Nb2Te6I in P21/c
functional: r²SCAN+rVV10
electron mass (along b): 0.88 m_e
electron mass (at 3° from [10−1]): 0.99 m_e
electron mass (along [101]): 1.5 m_e